Calculated properties

When Sr2AlNbO6 [P4/mmm] is calculated with PBE, the average electron effective mass is 0.41 mₑ.